Simulation summary

W_Hf near the amorphous HfO2/WSe2 monolayer heterointerface, at a depth of 5.9 Å in amorphous HfO2 from interface 1, 7-fold coordinated by O by HSE06+D3(BJ) (remark: one site in one model; one charge is only metastable; the glass itself may hold the carrier; not converged with the cell's size; this method missed its lab check) → 0/-1 transition energy above the valence-band top of single-layer WSe2 2.09 eV, ε(0/-1) below the CBM of monolayer WSe2 -0.34 eV, (0/-1) charge transition level above the a-HfO2 VBM 4.43 eV, conduction band minimum of amorphous HfO2 minus the (0/-1) charge transition level 1.13 eV
clean m-HfO2(-111), C atom (bonded to 3 H and C; one of 2 alike) of intact adsorbed acetone, adsorbed at a surface density of 0.76 × 10¹⁴ per cm² by HSE06 ΔSCF on r2SCAN+rVV10 geometries (remark: its lab check passed, but had no case like this; a bond of the surface opens) → C 1s BE (vs. E_vac of the adsorbate-free surface, one-point calibration to experiment) 289.53 eV
zinc-blende InP [F-43m], Be on In's site next to Mg on In's site, in its lowest form at each charge by r2SCAN → defect relaxation volume for q = 0 -11.7 Å³, (dE_f/dε_∥)_min over orientations, (001) biaxial strain, tension positive, q = 0 11 meV/%, max. slope of formation energy vs. (001) biaxial tensile strain across orientational variants of the defect, charge 0 113 meV/%, minimum ∂E_form/∂ε over orientations, uniaxial tension along [110] with lateral relaxation, charge state 0 1 meV/%, rate of change of the formation energy with uniaxial-stress tensile strain along [110], q = 0, highest value over orientations 78 meV/%
dissociation of adsorbed CH3NC(CH3)O into adsorbed CH3CNCH3 and O on Cu(111) by rev-vdW-DF2 (remark: not checked against measurements) → reaction energy at infinite separation of the adsorbed species 1.27 eV
a Ge dangling bond (backed by three Ge) with added H near the interface of GeO2 on Ge(001), 1.4 Å into the Ge from interface 2 by HISS (remark: one site in one model; a lower structure may be missing; not checked against measurements) → ΔE_rxn for passivation (ref. molecular H2, EF at Ge midgap, neg. = exothermic) -0.58 eV
a Ga dangling bond (backed by three N) with added H near the interface of Si3N4 on the polar faces of Al0.25Ga0.75N, 0.6 Å into the Al0.25Ga0.75N from interface 1, the metal face, (0001), of Al0.25Ga0.75N against Si3N4 by HSE06 (remark: one site in one model) → total spin magnetization in charge state 0 0.00 μB
zinc-blende Si0.5Ge0.5 [F-43m], Cd_{Si} center, an ordered alloy, charge -1, spin 1/2, about Cs symmetry, nucleus: Si with 4 Ge at 2.40 Å, 5.95 Å from the atom with the most spin, mean of 2 alike by HSE06 (remark: sensitive to the k-mesh; the isotropic part lacks core polarization) → eigenvalue of A(²⁹Si) closest to zero -5.29 MHz, middle principal silicon-29 HFC value by magnitude -5.67 MHz, ²⁹Si principal hyperfine coupling constant of largest magnitude -12.2 MHz
gas-phase proton-transfer reaction WCl6 + H2O2 → W(OOH)Cl5 + HCl by ωB97M-V//ωB97X-D3(BJ) (ωB97X-V for some structures) (remark: this method missed its lab check on activation energies) → enthalpic barrier at 298 K from infinitely separated reactants along the singlet reaction path 73.7 kJ mol⁻¹
anatase TiO2, N_{O}-Mg_{Ti}, charge 0, spin 1/2, about Cs symmetry, nucleus: Ti with 5 O at 1.77 to 2.06 Å and 1 N at 2.02 Å, 2.02 Å from the atom with the most spin by PBEsol on HSE06 geometries (remark: the sign means little, as η is near 1) → ⁴⁷Ti quadrupolar coupling constant 37.7 MHz
H_i in a-SnO2, 156-atom model no. 5 by HSE06 (relaxed in HSE06) + transition-state theory with r2SCAN prefactors (remark: a learned potential made the glass; the activation energy is too high, to judge by measurements on In-Ga-Zn oxides) → Ea of defect diffusion in charge state +1, 100–400 °C 1.08 eV, log10 of the diffusion pre-exponential factor D0 in cm²/s, charge state +1, 100 to 400 °C -1.4
β-SiC, V_{Si}-P_{Si}, 3C polytype, charge -1, spin 1, about Cs symmetry, nucleus: Si with 4 C at 1.82 to 1.91 Å, 3.67 Å from the atom with the most spin by HSE06 → integrated spin magnetization in the atom's Voronoi volume 0.002 electrons, Ns↑ − Ns↓ in the atom's PAW sphere -0.003 electrons, atomic p spin population ρp (PAW sphere) -0.006 electrons, d-orbital spin population in the atom's PAW sphere 0.007 electrons
amorphous In-Ga oxide (In:Ga = 1:1), Ga atom (bonded to 5 O; 3.64 Å from the defect) at interstitial H (charge -1; as H on metal; nearest metals Ga at 1.5 Å, Ga at 2.6 Å, Ga at 2.9 Å, In at 2.9 Å and Ga at 3.0 Å) by LAK on r2SCAN geometries (remark: such values missed their lab check; a learned potential made the glass; usually not the lowest form at this charge; includes a lasting rearrangement of the glass) → ⁷¹Ga quadrupolar coupling constant C_Q 20.8 MHz
rhombohedral AlLaO3 [R-3c], Mg_{Al}-F_{O}, lowest-energy structure taken separately for each charge by DD-r2SCAN (remark: rough, as the host's stress is far from linear; not checked against measurements) → pressure coefficient of the (+2/+1) charge transition level with respect to the valence band edge -10 meV/GPa, pressure coefficient of EC − ε(+2/+1) 1 meV/GPa
Ga-Zn-O in the amorphous phase (Ga:Zn at. ratio 2:1), O atom (bonded to 3 Ga; 3.20 Å from the defect) at interstitial H (charge -1; as H on metal; nearest metals Ga at 1.6 Å, Zn at 1.9 Å, Ga at 3.0 Å, Ga at 3.3 Å and Ga at 3.6 Å) by r2SCAN (remark: not checked against measurements; a learned potential made the glass; usually not the lowest form at this charge; includes a lasting rearrangement of the glass; without the cell's charged background, about 0.2 eV higher per unit of positive charge; with the core hole its sign may differ) → initial-state chemical shift of the O 1s binding energy from its mean in the defect-free film 0.54 eV, O 1s BE shift (initial state only, same atom, defective minus pristine) 0.24 eV
α-cristobalite SiO2(101) with OSiMe3 and OH coverages of 2.4 and 2.4 nm⁻², C atom (in a molecule with no bond to the surface; bonded to 3 H and N; C-N 1.46 Å) of intact adsorbed Sn(NMe2)4, adsorbed at a surface density of 0.61 × 10¹⁴ per cm² by r2SCAN+rVV10 (remark: one of several forms of this termination; at best metastable, as a reacted form is lower) → min. C-H bond distance 1.09 Å, largest bond length d(C–H) 1.10 Å, perpendicular height above the outermost heavy atom of the adsorbate-free substrate -1.0 Å
In-Ga-O in the amorphous phase (In:Ga at. ratio 1:2), O atom (bonded to 2 In and 1 Ga; 2.76 Å from the defect) at interstitial H (charge -1; as H on metal; nearest metals In at 1.8 Å, Ga at 1.9 Å, Ga at 2.6 Å, In at 2.7 Å and Ga at 3.2 Å) by r2SCAN (remark: such values missed their lab check; a learned potential made the glass; usually not the lowest form at this charge) → C_Q (e²qQ/h) of ¹⁷O 6.70 MHz, η (EFG) 0.25
amorphous InGaZnO4 with a low mass density of 4.75 g cm⁻³, O atom (neighbours Zn at 1.85 Å (which has 3 O), Zn at 1.93 Å (4 O), In at 2.04 Å (4 O); 2.91 Å from the defect) at an O vacancy (charge 0; the missing O was bonded to 1 In and 1 Ga; nearest metals In at 1.6 Å, Ga at 1.6 Å, In at 3.2 Å, Zn at 3.6 Å and Ga at 3.8 Å), 1 eV broadening, energies calibrated against the measured ZnO peak by r2SCAN with half a core hole (remark: not checked against measurements; a learned potential made the glass) → O K-edge XANES peak height (absolute cross section, peak 1 of 3) 1.24 Mb, σ_peak (O K-edge, 2nd of 3 peaks) 0.87 Mb, σ_peak (O K-edge XAS, peak 3 of 3) 0.55 Mb
β-Si3N4, Ge_{Si}-C_{Si}, charge -1, spin 1/2, about C1 symmetry, nucleus: Ge with 4 N at 1.81 to 1.88 Å, part of the defect, 3.02 Å from the atom with the most spin by DD-PBE0 on HSE06 geometries → nuclear quadrupole coupling constant CQ of ⁷³Ge 17.1 MHz, integrated spin magnetization in the atom's Voronoi volume 0.043 electrons
reaction Ru(CH2CHCHCH2)(PhEt)* → Ru(cyclo[C(CHCH3)CHCHCHCHCH])(CH2CHCHCH2)* + H* on Ru(10-11), PhEt: ethylbenzene by harmonic transition-state theory on optB88-vdW//rev-vdW-DF2 (remark: the same calculation in rev-vdW-DF2 missed its lab check on barriers; a bond is so stretched that an adsorbate may be little more than its pieces) → log10(k_rev/s⁻¹) at 300 °C, per site at unit coverages 2.2
hexagonal AlTi2N [P63/mmc], B_{i} center, energetically preferred site, B with 3 Al and 6 Ti neighbors by r2SCAN (remark: rough, from a coarse k-mesh) → V_rel -0.9 Å³
interstitial boron beneath the stepped Rh(211) surface, 1.4 B atoms/nm², lowest-energy site 2.15–4.3 Å below the surface by RPBE on rescaled rev-vdW-DF2 geometries (remark: the same calculation in rev-vdW-DF2 missed its lab check on pure metals) → formation energy of absorbed B from gas-phase BH3 with 3/2 H2(g) as by-product (negative means exothermic) -1.10 eV, energy referenced to boron adsorbed on the surface 0.79 eV
amorphous In-Ga-Zn-O (In:Ga:Zn = 3:2:1), Ga atom (bonded to 4 O; 2.70 Å from the defect) at interstitial H (charge -1; as a hydroxyl; nearest metals Ga at 2.3 Å, Zn at 2.6 Å, In at 2.7 Å, Ga at 2.7 Å and Ga at 3.0 Å) by r2SCAN (remark: such values missed their lab check; a learned potential made the glass; it may ionize in a larger cell; metals trap two of the electrons, and in HSE06 such forms are almost never as stable as charge +1; the sign means little, as η is near 1) → ⁷¹Ga quadrupolar coupling constant C_Q 14.2 MHz, η (EFG) 0.90
tetragonal TiSrO3, Ag_{Ti} center, charge 0, spin 1/2, about C1 symmetry, nucleus: Ti with 6 O at 1.87 to 2.05 Å, 3.96 Å from the atom with the most spin, mean of 2 alike by HSE06 (remark: this charge is never the stable one; some of the distortion may be the host's own) → integrated spin magnetization in the atom's Voronoi volume 0.020 electrons, Ns↑ − Ns↓ in the atom's PAW sphere 0.003 electrons, atomic p spin population ρp (PAW sphere) 0.009 electrons, d-orbital spin population in the atom's PAW sphere 0.018 electrons
amorphous In-Ga-Zn-O (In:Ga:Zn = 1:2:1), O atom (bonded to 1 In, 1 Ga and 1 Zn; 2.85 Å from the defect) at an O vacancy (charge 0; the missing O was bonded to 1 In and 2 Ga; nearest metals Ga at 1.5 Å, Ga at 1.6 Å, In at 2.3 Å, Zn at 2.9 Å and Zn at 2.9 Å) by LAK on r2SCAN geometries (remark: such values missed their lab check; a learned potential made the glass; the sign means little, as η is near 1) → C_Q (e²qQ/h) of ¹⁷O 4.24 MHz